Computed values

| formula | symmetry | case | functional | result |
|---|---|---|---|---|
| silica | I4/mcm | - | r2SCAN+D3 | magnetization M 0.00 μB per atom |
| Pt2MgLiSb2 | P-4m2 | - | r2SCAN, from the optical spectrum | free-carrier plasma energy 6.46 eV |
| Na6SeI | Amm2 | - | r2SCAN+rVV10 | smallest principal plasma frequency ħω_p 1.52 eV; solar absorptance of a flat surface 57 %; plasmonic quality factor −ε1/ε2 at 633 nm 0.00; reflectivity at 633 nm 40 %; visible light transmission (VLT) at 10 nm film thickness 61 %; 633 nm reflectivity contrast between light polarizations 12 points |
| ordered Mg0.4Zn0.6Pt | Pmmm | - | phonons alone in r2SCAN, at 300 K | electronic mean free path ℓ at T = 300 K calculated with r²SCAN 36.1 nm |
| HfSb | P213 | - | PBEsol with the coupling to phonons | electronic specific heat coefficient γ 2.45 mJ/(mol K²) |
| Au3CaP2 | P6_3/mmc | - | r2SCAN+rVV10 | magnetization M 0.00 μB per atom |
| KOCN | R-3m | gap: HSE06, wavelength: 532, thickness: 500 | r2SCAN with independent particles and HSE06's gap | difference in optical absorption threshold between polarizations 0.78 eV; absorption coefficient at 532 nm 0.00 per μm; independent-particle electronic dielectric constant 2.20; Abbe coefficient 53.6 |
| K2ZrSe3 | C2/m | - | r2SCAN with independent particles and HSE06's gap, at long wavelengths | IPA birefringence Δn(0) in the static limit 0.156; n(0) (IPA) 2.09 |
| PtRb2H3At3 | P31m | - | HSE06 | calculated band gap 3.64 eV |
| TeI2Br | C2/m | - | r2SCAN+D4 | electric field gradient Vzz at the I site 128.47 10²¹ V/m²; iodine quadrupole asymmetry parameter 0.02; frequency of the upper ¹²⁷I NQR line 641.1 MHz |
| Hf2PtN2Se2 | C2/m | temperature: 300 | Boltzmann equation in PET-MAD, on a structure that the potential relaxed and DFT didn't | κC/(κP + κC) at 300 K (phonon BTE, ML potential) 1 %; Γ_4ph/Γ_total of heat-carrying modes (300 K, BTE, ML potential) 6 %; MFP below which phonons contribute 50% of κ_lat at 300 K (ML potential, BTE) 52.1 nm |
| Zn4Y3BaSe2 | R-3m | - | r2SCAN | mass per unit volume 5.75 g/cm³; energy above the convex hull of competing phases 26 meV/atom; atomization energy per atom 3.66 eV per atom; electronic DOS g(EF) 0.41 per eV per atom |
| Al12Ti20N13 | P3m1 | - | r2SCAN, from the Fermi surface | mean plasma frequency 2.96 eV |
| AgRbTe | P4/nmm | - | r2SCAN+rVV10 | separation ΔE between the top valence band and the next lower band at the hole band edge 0.00 eV; minimum interband spacing to the next-higher band over near-edge electron states 0.39 eV; smallest separation ΔE_min to the next band for near-edge hole states 0.00 eV |
| Zn3TiZr2 | R-3m | - | r2SCAN | mean atomic volume 17.5 Å^3/atom |
| Ti2H5 | R-3m | - | PBEsol | logarithmic average phonon frequency ω_log 21.2 meV; λL (clean limit) 61 nm; ξ0 (clean limit) 720 nm; product λ⟨ω²⟩ of EPC constant and mean square phonon frequency 685 meV² |